amorphous SiO2 with 4.1 F per nm², etch step (*O)SiF3 + CF3(g) → *O• + SiF3(CF3)(g) (CF3• breaking the last Si-O back bond, from the Si side; once the site has reacted with 1 HF), at a site where one Si atom starts bonded to F at 1.56, F at 1.56, F at 1.57, O at 1.60 Å, 1.45 nm² cell / r2SCAN+rVV10 (remark: one patch of a glass that a learned potential made; one site of one small amorphous model; the surface is metastable, as it has a lower form) / Bader charge of the reacting O atom at the transition state: -1.00 e / Bader charge of the reacting Si atom at the transition state: 3.27 e / Bader charge of the reacting C atom at the transition state: 1.33 e
In-Ga-Zn oxide (amorphous, 2:1:3 metal atomic ratio), O atom (bonded to 3 In and 1 Zn; 3.89 Å from the defect) at interstitial H (charge -1; as a hydroxyl; nearest metals Zn at 2.2 Å, In at 2.4 Å, In at 2.6 Å, Zn at 2.7 Å and Zn at 2.8 Å) / DFT-r2SCAN (remark: not checked against measurements; a learned potential made the glass; it may ionize in a larger cell; metals trap two of the electrons, and in HSE06 such forms are almost never as stable as charge +1; without the cell's charged background, about 0.2 eV higher per unit of positive charge; with the core hole its sign may differ) / initial-state O 1s binding-energy shift (relative to its element's mean in the defect-free film): 0.19 eV / initial-state O 1s binding-energy shift (relative to the same atom without the defect): 0.11 eV